First-principles data

We ran PBEsol+D3(BJ) on CsCaBr3 [P4/mbm, No. 127] and found that its formation energy per atom is -2.54 eV/atom.
We ran optB86b-vdW on MoVIr2 [P4/mmm, No. 123] and found that its D(E) averaged from about 0.2 eV below to about 0.2 eV above E_F is 0.918 states/eV per atom and its Fermi velocity averaged over the Fermi surface is 4.441 10⁵ m/s.
We ran HSE12 on HfAgZn2 [F-43m, No. 216] and found that its mean atomic volume is 16.9 Å3/atom.
When MgZnSe2 [P-4m2] is calculated with r2SCAN, the isotropic average of the lattice thermal conductivity tensor at 300 K is 15.49 W/(m K), the lattice thermal conductivity perpendicular to the c axis at 300 K is 16.18 W/(m K), the lattice contribution to the c-axis thermal conductivity at 300 K is 14.13 W/(m K) and the average lattice thermal conductivity of the isotopically pure crystal at 300 K is 16.52 W/(m K).
When 4H-Ge (-2.4% strain along [11-20], no Poisson relaxation) is calculated with LDA, the strain energy per atom is 5.758 meV atom⁻¹ and the tension-positive uniaxial stress is -3.540 GPa.
When Sn3GeSi [R3m] (+3.6% shear strain between [1-100] and [0001]) is calculated with HISS, the calculated electronic band gap is 0.26 eV.
We ran HSE06 on AgPN2 [I-42d, No. 122] and found that its mean atomic volume is 11.0 Å3/atom.
We ran HSE12 on NbCoNiSi2 [I-4m2, No. 119] (remark: doubtful) and found that its minimum optical phonon frequency ω_min at the Γ point (imaginary modes negative) is 148.9 cm⁻¹.
When ZrAuIn [F-43m] (-1.5% biaxial strain in the (111) plane) is calculated with PET-OMat-S (machine-learned potential), the mean atomic volume is 22.5 Å3/atom.
We ran r2SCAN+D3(BJ) on V2Ti2CN [Pm, No. 6] and found that its formation energy per atom is -0.99 eV/atom.
When CaBr2Cl2 [P-1] is calculated with r2SCAN+D4 (remark: doubtful), the average electron effective mass is 1.21 m0.
When VMoN [Imma, No. 74] (lattice fixed to that of TiMoN) is calculated with HSEsol, the D(E) averaged from about 0.2 eV below to about 0.2 eV above E_F is 0.341 states/eV per atom.
When SrLaAg2Ga2 [P-3m1, No. 164] is calculated with HSE06 (remark: without LO-TO splitting), the ω_max(Γ) is 153 cm⁻¹.
When AlCo3Ge2 [P6/mmm, No. 191] is calculated with MACE-MPA-0 (machine-learned potential), the minimum optical phonon frequency ω_min at the Γ point (imaginary modes negative) is 130.4 cm⁻¹.
We ran r2SCAN on Ba2Ca6Zn3Ag [I4mm] and found that its mean atomic volume is 33.2 Å3/atom.
We ran SevenNet-l3i5 (machine-learned potential) on Cd3S2Se [Cmc21, No. 36] (remark: without LO-TO splitting) and found that its ω_max(Γ) is 262 cm⁻¹.
We ran PBEsol on Cs6Au2IBr3 [C2] and found that its static dielectric constant ε_0 is 6.2.
We ran r2SCAN on Ba2HgO2Br2 [C2/m] (+2.4% uniaxial strain along [001]) and found that its static dielectric constant ε_0 is 10.1.
When Ge3Si [P3m1, No. 156] is calculated with r2SCAN, the mean atomic volume is 22.0 Å3/atom.
When ScWF6 [Fm-3m] is calculated with HSE06 (remark: doubtful: the result may have an error that comes from the set-up or the analysis; without LO-TO splitting), the ω_max(Γ) is 504 cm⁻¹.
We ran PET-OMat-S (machine-learned potential) on InAlAsSb [P3m1, No. 156] and found that its mean atomic volume is 29.9 Å3/atom.
When RbCdAs [P4/nmm, No. 129] is calculated with LDA (VWN), the calculated electronic band gap is 0.00 eV.
When MgCdSnSe2S [Cm, No. 8] is calculated with HSE06, the average distance from S to its 6 nearest neighbors is 2.784 angstrom and the average distance from Se to its 6 nearest neighbors is 2.864 angstrom.
When AuS2Cl [C2221, No. 20] is calculated with rVV10 (remark: doubtful), the direction-averaged hole mass m_h (harmonic mean) is 0.757 m0.